Computed values

We ran PBEsol on HSE06 geometries on a pair made of Hf-site Nb and Hf-site La in monoclinic HfO2 (charge +1, spin 1/2, about C1 symmetry, nucleus: Nb with 7 O at 1.87 to 2.27 Å, part of the defect, 4.62 Å from the atom with the most spin) and found that its integrated spin magnetization in the atom's Voronoi volume is 0.000 electrons.